Simulation summary

formula  system  theory  remark  core-level Zn 2p3/2 binding energy (from the vacuum level of the adsorbate-free surface, calibrated to one measured line) [eV]
wurtzite ZnO(10-10) face after fluorination to 11.9 F atoms per nm²  surface Zn atom (bonded to 2 O and 2 F, and to Cl of the adsorbate; 2.6 Å below the adsorbate-free surface's top heavy atom) beside reacted TiCl4 (split into Cl3Ti (on F, O and Zn) and Cl (on Zn)), areal coverage of 0.75 per square nanometer  HSE06 ΔSCF on r2SCAN+rVV10 geometries  its lab check passed, but had no case like this; the surface is metastable, as it has a lower form; its calibration, in a metal, may not carry over; other products may be lower  1028.98